Relaxed structures from a DFT study of anatase TiO2 with 1 Lu for Ti and 1 Ta for Ti in 16 formula units; lowest arrangement found, stress-free

They can include metastable forms, forms that only their symmetry keeps from distorting, and reference structures, such as a clean host or a free molecule. Many lattices were held, and may come from another functional. Learned potentials proposed many of the starting structures, and made any amorphous part.

A crystal, started in the anatase structure (1 Lu, 32 O, 1 Ta and 14 Ti atoms), loosely relaxed in PBEsol with the lattice free:
48
Lattice="7.5948 0 -0.0165 -0.0001 7.5959 -0.0028 -0.0205 -0.0035 9.6953" pbc="T T T"
Ti 3.811 0.068 -0.001
Ti 3.81 3.82 -0.003
O 0.048 1.943 0.226
O 0.075 5.741 0.284
O 3.838 1.945 0.44
O 3.816 5.743 0.414
O 7.582 3.942 1.841
O 7.582 7.539 1.844
O 3.814 0.046 1.986
O 3.814 3.843 1.985
Ti 0.057 5.74 2.297
Ti 3.782 5.742 2.343
Lu 0.023 1.942 2.432
Ti 3.818 1.944 2.474
O 1.92 5.742 2.829
O 5.708 5.741 2.821
O 2.035 1.945 2.98
O 5.607 1.945 2.995
O 0.033 5.74 4.391
O 3.804 5.743 4.4
O 0.014 1.944 4.63
O 3.825 1.943 4.584
Ta 5.723 5.742 4.833
Ti 2.017 1.944 4.915
Ti 5.798 1.945 4.909
Ti 1.918 5.742 4.862
O 1.921 0.025 5.289
O 5.711 0.038 5.301
O 1.923 3.864 5.287
O 5.71 3.85 5.3
O 1.927 5.743 6.839
O 1.935 1.944 6.903
O 5.691 1.945 6.921
O 5.684 5.743 6.86
Ti 1.9 0.048 7.264
Ti 5.68 0.071 7.338
Ti 1.899 3.848 7.263
Ti 5.68 3.825 7.337
O 0.012 0.012 7.65
O 0.012 3.871 7.647
O 3.802 0.033 7.694
O 3.801 3.856 7.692
O 1.929 0.047 9.256
O 5.691 0.035 9.257
O 1.93 3.837 9.253
O 5.69 3.848 9.254
Ti 0.031 0.02 9.631
Ti 0.03 3.798 9.629

A crystal, started in the anatase structure (1 Lu, 32 O, 1 Ta and 14 Ti atoms), loosely relaxed in PBEsol with the lattice free:
48
Lattice="7.5912 -0.0002 -0.0081 -0.0002 7.597 -0.0023 -0.01 -0.0027 9.7024" pbc="T T T"
O 7.586 1.895 0.419
O 7.587 5.703 0.409
O 3.796 1.793 0.514
O 3.795 5.826 0.533
O -0.001 0.003 1.984
O 7.582 3.797 1.956
O 3.794 3.814 2.146
O 3.789 7.59 2.148
Ti -0.002 1.91 2.386
Ti -0.002 5.695 2.407
Ta 3.793 1.906 2.503
Ti 3.793 5.729 2.492
O 5.704 5.701 2.846
O 1.863 1.904 2.868
O 5.724 1.899 2.866
O 1.882 5.695 2.851
O 0.001 1.873 4.437
O -0.001 5.715 4.41
O 3.793 1.877 4.498
O 3.793 5.714 4.455
Ti 1.891 5.692 4.832
Ti 5.715 5.695 4.825
Ti 1.853 1.882 4.922
Ti 5.751 1.881 4.914
O 1.861 3.798 5.209
O 5.713 3.797 5.199
O 1.885 7.588 5.262
O 5.704 7.589 5.253
O 1.865 1.878 6.832
O 5.703 1.876 6.824
O 1.877 5.713 6.82
O 5.69 5.715 6.81
Ti 1.794 3.815 7.199
Ti 5.617 3.813 7.184
Ti 1.871 7.572 7.264
Ti 5.689 7.572 7.257
O 3.785 3.803 7.472
O 7.571 3.807 7.52
O 3.784 7.584 7.702
O 7.579 7.584 7.68
O 1.765 3.792 9.13
O 5.791 3.794 9.113
O 5.69 -0.001 9.248
O 1.878 0 9.254
Lu 3.778 3.823 9.642
Ti 7.571 3.802 9.632
Ti 3.783 7.574 9.662
Ti 7.578 7.586 9.684

A crystal, started in the anatase structure (LuTaTi14O32), loosely relaxed in PBEsol with the lattice free:
{"group": "Pm", "cell": {"a": 7.597, "b": 7.586, "c": 9.706, "beta": 90.04}, "sites": [["Lu", "1b", 0.2458, 0.5, 0.2544], ["O", "1a", 0.248, 0, 0.4721], ["O", "1a", 0.2494, 0, 0.0462], ["O", "1a", 0.4998, 0, 0.2048], ["O", "1a", 0.5027, 0, 0.7914], ["O", "1a", 0.749, 0, 0.0446], ["O", "1a", 0.7508, 0, 0.4562], ["O", "1a", 0.9968, 0, 0.7941], ["O", "1a", 0.9988, 0, 0.2058], ["O", "1b", 0.2472, 0.5, 0.027], ["O", "1b", 0.2485, 0.5, 0.478], ["O", "1b", 0.502, 0.5, 0.7848], ["O", "1b", 0.5133, 0.5, 0.1953], ["O", "1b", 0.7501, 0.5, 0.0268], ["O", "1b", 0.7508, 0.5, 0.4543], ["O", "1b", 0.9824, 0.5, 0.1932], ["O", "1b", 0.9971, 0.5, 0.7891], ["O", "2c", 0.2493, 0.2461, 0.7117], ["O", "2c", 0.25, 0.2351, 0.308], ["O", "2c", 0.499, 0.2457, 0.9528], ["O", "2c", 0.502, 0.2472, 0.5446], ["O", "2c", 0.749, 0.2489, 0.295], ["O", "2c", 0.7503, 0.2486, 0.7062], ["O", "2c", 0.9971, 0.2489, 0.5458], ["O", "2c", 0.9992, 0.2483, 0.9546], ["Ta", "1b", 0.4982, 0.5, 0.9905], ["Ti", "1a", 0.2484, 0, 0.2558], ["Ti", "1a", 0.4973, 0, 0.0031], ["Ti", "1a", 0.7504, 0, 0.2494], ["Ti", "1a", 0.9996, 0, 0.0008], ["Ti", "1b", 0.752, 0.5, 0.2522], ["Ti", "1b", 0.995, 0.5, 0.9914], ["Ti", "2c", 0.247, 0.2485, 0.5069], ["Ti", "2c", 0.5017, 0.2432, 0.7415], ["Ti", "2c", 0.7523, 0.2485, 0.4999], ["Ti", "2c", 0.9998, 0.248, 0.7505]]}

A crystal, started in the anatase structure (LuTaTi14O32), loosely relaxed in PBEsol with the lattice free:
{"group": "C2", "cell": {"a": 10.74, "b": 10.74, "c": 9.698, "beta": 90.13}, "sites": [["Lu", "2b", 0, 0.9998, 0.5], ["O", "4c", 0.0002, 0.0003, 0.7266], ["O", "4c", 0.0003, 0.5005, 0.7077], ["O", "4c", 0.0003, 0.7492, 0.2036], ["O", "4c", 0.0009, 0.2519, 0.7966], ["O", "4c", 0.1245, 0.3765, 0.9576], ["O", "4c", 0.1246, 0.6256, 0.0426], ["O", "4c", 0.1256, 0.3747, 0.5453], ["O", "4c", 0.1257, 0.626, 0.4549], ["O", "4c", 0.1261, 0.127, 0.0371], ["O", "4c", 0.1267, 0.8742, 0.9626], ["O", "4c", 0.1318, 0.1327, 0.4418], ["O", "4c", 0.1329, 0.868, 0.5572], ["O", "4c", 0.2482, 0.5008, 0.2037], ["O", "4c", 0.2491, 0.4996, 0.7967], ["O", "4c", 0.2498, 0.2499, 0.2791], ["O", "4c", 0.25, 0.2501, 0.7057], ["Ta", "2b", 0, 0.5004, 0.5], ["Ti", "2a", 0, 0.2509, 0], ["Ti", "2a", 0, 0.7532, 0], ["Ti", "4c", 0.1204, 0.1211, 0.2427], ["Ti", "4c", 0.1273, 0.6279, 0.2426], ["Ti", "4c", 0.128, 0.3727, 0.7574], ["Ti", "4c", 0.1298, 0.8709, 0.7568], ["Ti", "4c", 0.2488, 0.0019, 0], ["Ti", "4c", 0.2496, 0.2501, 0.4929]]}

A crystal, started in the anatase structure (LuTaTi14O32), loosely relaxed in PBEsol with the lattice free:
{"group": "C2", "cell": {"a": 10.746, "b": 10.742, "c": 9.698, "beta": 90.19}, "sites": [["Lu", "2a", 0, 0.9996, 0], ["O", "4c", 0.0002, 0.7475, 0.7068], ["O", "4c", 0.0007, 0.9992, 0.2262], ["O", "4c", 0.0007, 0.4988, 0.205], ["O", "4c", 0.0013, 0.2509, 0.2963], ["O", "4c", 0.1241, 0.3762, 0.457], ["O", "4c", 0.1242, 0.3738, 0.0437], ["O", "4c", 0.1249, 0.6234, 0.5443], ["O", "4c", 0.1254, 0.6231, 0.9568], ["O", "4c", 0.1264, 0.1257, 0.5372], ["O", "4c", 0.1277, 0.8742, 0.4605], ["O", "4c", 0.1317, 0.1315, 0.9412], ["O", "4c", 0.1338, 0.8676, 0.0551], ["O", "4c", 0.2471, 0.4999, 0.7059], ["O", "4c", 0.2491, 0.4979, 0.297], ["O", "4c", 0.2492, 0.2485, 0.7776], ["O", "4c", 0.2494, 0.2487, 0.2029], ["Ta", "2b", 0, 0.7502, 0.5], ["Ti", "2a", 0, 0.4958, 0], ["Ti", "2b", 0, 0.2529, 0.5], ["Ti", "4c", 0.1191, 0.1191, 0.7417], ["Ti", "4c", 0.1252, 0.3731, 0.2506], ["Ti", "4c", 0.1267, 0.6221, 0.7578], ["Ti", "4c", 0.1343, 0.8706, 0.2501], ["Ti", "4c", 0.2476, 0.2484, 0.9954], ["Ti", "4c", 0.2492, 0.5016, 0.4982]]}

A crystal, started in the anatase structure (LuTaTi14O32), relaxed in PBEsol with the lattice free:
{"group": "Pm", "cell": {"a": 7.585, "b": 7.605, "c": 9.695, "beta": 90.12}, "sites": [["Lu", "1a", 0.4994, 0, 0.7492], ["O", "1a", 0.2346, 0, 0.6923], ["O", "1a", 0.2474, 0, 0.2867], ["O", "1a", 0.4997, 0, 0.5236], ["O", "1a", 0.4999, 0, 0.979], ["O", "1a", 0.7525, 0, 0.2863], ["O", "1a", 0.764, 0, 0.6911], ["O", "1a", 0.9989, 0, 0.5267], ["O", "1a", 0.9993, 0, 0.9529], ["O", "1b", 0.0002, 0.5, 0.9545], ["O", "1b", 0.2468, 0.5, 0.2925], ["O", "1b", 0.2487, 0.5, 0.7051], ["O", "1b", 0.4994, 0.5, 0.9691], ["O", "1b", 0.4997, 0.5, 0.5442], ["O", "1b", 0.7513, 0.5, 0.7049], ["O", "1b", 0.7549, 0.5, 0.2922], ["O", "1b", 0.9997, 0.5, 0.5431], ["O", "2c", 0.0007, 0.2512, 0.2067], ["O", "2c", 0.2476, 0.2507, 0.0458], ["O", "2c", 0.2482, 0.2519, 0.4533], ["O", "2c", 0.5005, 0.2542, 0.2129], ["O", "2c", 0.501, 0.2603, 0.81], ["O", "2c", 0.7505, 0.2521, 0.4529], ["O", "2c", 0.7529, 0.2513, 0.0458], ["O", "2c", 0.9999, 0.251, 0.7936], ["Ta", "1b", 0.5001, 0.5, 0.7552], ["Ti", "1a", 0.2388, 0, 0.4931], ["Ti", "1a", 0.7409, 0, 0.4923], ["Ti", "1a", 0.9991, 0, 0.7444], ["Ti", "1b", 0.2459, 0.5, 0.4923], ["Ti", "1b", 0.7531, 0.5, 0.4921], ["Ti", "1b", 0.9999, 0.5, 0.7518], ["Ti", "2c", 0.0001, 0.2485, 0.9985], ["Ti", "2c", 0.2481, 0.2487, 0.2503], ["Ti", "2c", 0.5001, 0.2464, 0.0143], ["Ti", "2c", 0.7552, 0.2489, 0.25]]}

A crystal, started in the anatase structure (LuTaTi14O32), relaxed in r2SCAN+rVV10 with the lattice free:
{"group": "Pm", "cell": {"a": 7.593, "b": 7.613, "c": 9.671, "beta": 90.1}, "sites": [["Lu", "1a", 0.4992, 0, 0.7494], ["O", "1a", 0.2348, 0, 0.6929], ["O", "1a", 0.2473, 0, 0.2863], ["O", "1a", 0.4997, 0, 0.5228], ["O", "1a", 0.5001, 0, 0.9799], ["O", "1a", 0.7523, 0, 0.286], ["O", "1a", 0.7637, 0, 0.6919], ["O", "1a", 0.999, 0, 0.5267], ["O", "1a", 0.9995, 0, 0.9534], ["O", "1b", 0.0003, 0.5, 0.9548], ["O", "1b", 0.2465, 0.5, 0.2921], ["O", "1b", 0.2487, 0.5, 0.7057], ["O", "1b", 0.4996, 0.5, 0.5439], ["O", "1b", 0.4998, 0.5, 0.9695], ["O", "1b", 0.751, 0.5, 0.7056], ["O", "1b", 0.7548, 0.5, 0.2919], ["O", "1b", 0.9996, 0.5, 0.5426], ["O", "2c", 0.0006, 0.251, 0.2071], ["O", "2c", 0.2477, 0.2509, 0.0453], ["O", "2c", 0.2482, 0.2519, 0.4538], ["O", "2c", 0.5004, 0.2603, 0.8092], ["O", "2c", 0.5004, 0.2542, 0.2132], ["O", "2c", 0.7507, 0.2521, 0.4535], ["O", "2c", 0.7528, 0.2514, 0.0453], ["O", "2c", 0.9997, 0.2511, 0.793], ["Ta", "1b", 0.5, 0.5, 0.7553], ["Ti", "1a", 0.2405, 0, 0.4933], ["Ti", "1a", 0.7422, 0, 0.4926], ["Ti", "1a", 0.999, 0, 0.7439], ["Ti", "1b", 0.2458, 0.5, 0.4925], ["Ti", "1b", 0.7529, 0.5, 0.4923], ["Ti", "1b", 0.9998, 0.5, 0.7517], ["Ti", "2c", 0.0002, 0.2484, 0.9983], ["Ti", "2c", 0.2479, 0.2487, 0.2502], ["Ti", "2c", 0.5002, 0.2464, 0.0141], ["Ti", "2c", 0.7551, 0.2488, 0.25]]}

A crystal, started in the anatase structure (LuTaTi14O32), relaxed in LDA with the lattice free:
{"group": "Pm", "cell": {"a": 7.526, "b": 7.546, "c": 9.612, "beta": 90.03}, "sites": [["Lu", "1a", 0.4996, 0, 0.7494], ["O", "1a", 0.2354, 0, 0.6921], ["O", "1a", 0.2468, 0, 0.2863], ["O", "1a", 0.4995, 0, 0.9795], ["O", "1a", 0.4996, 0, 0.5233], ["O", "1a", 0.7526, 0, 0.2862], ["O", "1a", 0.7638, 0, 0.6919], ["O", "1a", 0.9995, 0, 0.9533], ["O", "1a", 0.9995, 0, 0.5275], ["O", "1b", 0.2456, 0.5, 0.2918], ["O", "1b", 0.2482, 0.5, 0.7047], ["O", "1b", 0.4993, 0.5, 0.9697], ["O", "1b", 0.4997, 0.5, 0.5433], ["O", "1b", 0.7514, 0.5, 0.7046], ["O", "1b", 0.7541, 0.5, 0.2917], ["O", "1b", 0.9996, 0.5, 0.9546], ["O", "1b", 0.9997, 0.5, 0.5426], ["O", "2c", 0.2471, 0.2511, 0.0455], ["O", "2c", 0.2484, 0.2519, 0.4535], ["O", "2c", 0.4998, 0.2541, 0.2138], ["O", "2c", 0.5004, 0.26, 0.8104], ["O", "2c", 0.7508, 0.2519, 0.4535], ["O", "2c", 0.7522, 0.2513, 0.0455], ["O", "2c", 0.9998, 0.251, 0.7931], ["O", "2c", 0.9998, 0.2512, 0.2067], ["Ta", "1b", 0.4998, 0.5, 0.755], ["Ti", "1a", 0.2475, 0, 0.4928], ["Ti", "1a", 0.7491, 0, 0.4927], ["Ti", "1a", 0.9996, 0, 0.7438], ["Ti", "1b", 0.2461, 0.5, 0.4922], ["Ti", "1b", 0.7533, 0.5, 0.4921], ["Ti", "1b", 0.9998, 0.5, 0.7516], ["Ti", "2c", 0.2465, 0.2489, 0.2501], ["Ti", "2c", 0.4996, 0.2465, 0.0146], ["Ti", "2c", 0.7534, 0.2489, 0.25], ["Ti", "2c", 0.9996, 0.2484, 0.9985]]}
